Calculated properties

Calculations on the random-alloy phase of (Zn0.75Mg0.25)2PN3 (space group Cmc21) with r²SCAN yield a formation energy per atom of -0.7 eV atom⁻¹. Calculations on the Al_Ge-V_O complex in hexagonal GeO2 with r²SCAN yield an E_bind for Al_Ge^-1 + V_O^+2 → (Al_Ge–V_O)^+1 (isolated defects minus complex) of 1.60 eV, an E_bind for Al_Ge^-1 + V_O^+1 → (Al_Ge–V_O)^0 (isolated defects minus complex) of 1.35 eV and an E_bind for Al_Ge^-1 + V_O^0 → (Al_Ge–V_O)^-1 (isolated defects minus complex) of -0.41 eV. With r²SCAN, we obtain for the (110) surface of BaRu4Sb12 (space group Im-3) (ending in half a plane of Sb over Ru2Sb2) a vacuum work function of 4.7 eV. With r²SCAN, we obtain for a dilute Cu solute in Pt2Si (space group I4/mmm) (remark: it replaces Si) a solution energy referenced to the solute chemical potential at saturation of 0.08 eV and a solute relaxation volume of 0.2 Å³ per solute atom. With r2SCAN+U, we obtain for the (101) CaNiP2O7 surface (space group P-1) (top layer O, then Ni, from the bulk band edges) a valence band maximum below the vacuum level of 8.0 eV. Calculations on the (10-11) β-Mn3Al9Si surface (top layer Si, then Al) with r²SCAN yield a vacuum work function of 4.6 eV. Calculations on the V_O defect in Li7NbO6 (space group R3) with DD-RSH-CAM (remark: The perfect crystal gains by a distortion that a defect or a carrier set off in another calculation, so it is probably unstable at 0 K, and these numbers are for the undistorted form) yield a (+2/+1) double donor level above the valence band of 4.63 eV, a (+2/+1) double donor level below the conduction band of 2.64 eV, a (+1/0) donor level above the valence band of 5.36 eV, a (+1/0) donor level below the conduction band of 1.91 eV, a (0/-1) acceptor level above the valence band of 5.70 eV and a (0/-1) acceptor level below the conduction band of 1.57 eV. With r2SCAN with HSE06 band edges, we obtain for Sc vacancy in ScTiSbO6 (space group P-31c) (in the growth that favours it most) (remark: further charges may be stable) a defect formation enthalpy with the Fermi energy at midgap of 3.20 eV. Calculations on S vacancy in Mg2ZnSeS2 (space group Cmc21) with HSE06 yield a (+2/0) transition level above the valence band of 1.93 eV, a (+2/0) transition level below the conduction band of 1.88 eV, a (0/-1) acceptor level above the valence band of 3.77 eV and a (0/-1) acceptor level below the conduction band of 0.04 eV. Calculations on the Sb_i defect in InSb (growth conditions most conducive to defect formation) with r2SCAN+rVV10 with HSE06 band edges yield a formation energy (charge +1, Fermi level at VBM) of 2.47 eV, a formation energy (charge 0, Fermi level at VBM) of 2.65 eV and a formation energy (charge -1, Fermi level at VBM) of 3.39 eV. With r2SCAN+rVV10, we obtain for the (010) La3Ge3Cl2 surface (space group C2/m) (top layer La3Ge3Cl2, then La3Ge3Cl2) a vacuum work function of 3.6 eV. With r2SCAN with HSE06 band edges, we obtain for the Cl_O defect in PdSO4 (space group C2/c) (Wyckoff position 8f (0.01, 0.22, 0.09), at the chemical potential limit most favorable to the defect) a formation energy (charge +1, Fermi level at VBM) of 0.70 eV, a formation energy (charge 0, Fermi level at VBM) of 2.29 eV and a formation energy (charge -1, Fermi level at VBM) of 4.39 eV. Calculations on the H_i-H_i complex in Si2N2O (space group Cmc21) with PBE0 yield an E_bind for H_i^+1 + H_i^+1 → (H_i–H_i)^+2 (isolated defects minus complex) of -0.83 eV and an E_bind for H_i^-1 + H_i^+1 → (H_i–H_i)^0 (isolated defects minus complex) of 3.30 eV. Calculations on the K_Ba defect in Ba3(VO)2(PO4)4 (space group P-1) (Wyckoff position 2i (0.42, 0.79, 0.41)) with r2SCAN with HSE06 band edges (remark: further charges may be stable) yield a PL FWHM (300 K, electron capture, initial charge 0) of 0.72 eV. Calculations on CaLaFe2O6 (space group Pmn21) with r2SCAN+U yield a magnetisation μ_0M of 0.91 T and a DOS spin polarization at E_F of 100 %. With r²SCAN, we obtain for the neutral V_Sn defect in La2Au3Ga4Sn (space group P-4m2) (tin-rich environment) an E_form of 0.6 eV. Calculations on the V_Se defect in Cu2CdSiSeS3 (space group Cm) with DD-RSH-CAM yield a (+2/0) transition level above the valence band of 0.75 eV, a (+2/0) transition level below the conduction band of 1.91 eV, a (0/-1) acceptor level above the valence band of 2.36 eV, a (0/-1) acceptor level below the conduction band of 0.30 eV, a (-1/-2) double acceptor level above the valence band of 2.64 eV and a (-1/-2) double acceptor level below the conduction band of 0.02 eV. Calculations on the S_C defect in B4C (space group Cm) (lattice site 2a (0.2 0 0.99), growth environment most favourable for its incorporation) with r2SCAN with HSE06 band edges yield a formation energy (charge +2, Fermi level at VBM) of 1.58 eV, a formation energy (charge +1, Fermi level at VBM) of 3.76 eV, a formation energy (charge 0, Fermi level at VBM) of 5.35 eV, a formation energy (charge -1, Fermi level at VBM) of 8.41 eV and a formation energy (charge -2, Fermi level at VBM) of 11.76 eV. Calculations on the Ba_Hf-N_O complex in m-HfO2 with HSE06 (remark: Ba_Hf–N_O(0) has rearranged away from the named sites; the host may rearrange around Ba_Hf–N_O(0); the host may rearrange around Ba_Hf(0)) yield an E_bind for neutral defects (isolated defects minus complex) of 2.64 eV. With r2SCAN with HSE06 band edges, we obtain for the V_O defect in MgBeO2 (space group Pna21) (4a position with (x, y, z) = (0.11, 0.15, 0.43)) (remark: further charges may be stable) a no. of unpaired electrons for defect charge +2 of 0.00, a no. of unpaired electrons for defect charge +1 of 1 and a no. of unpaired electrons for defect charge 0 of 0.00. Calculations on the (100) L21 Ru2TiSi surface (top layer a half-occupied layer of Ru, then TiSi, from the bulk band edges) with HSE06 yield a conduction band minimum below the vacuum level of 2.4 eV. With r2SCAN with HSE06 band edges, we obtain for the S_Al defect in Ag2Al2TeS3 (space group C2) (remark: further charges may be stable) a PL FWHM (300 K, electron capture, initial charge 0) of 0.36 eV. With HSE06, we obtain for migration of the Cu interstitial in InP (q = +1) an E_mig for diffusion in three dimensions of 0.71 eV. With HSE06, we obtain for the K_Sn-V_Sn complex in alpha-SnO (space group P4/nmm) a magnetic moment (q = -3) of 0 Bohr magnetons.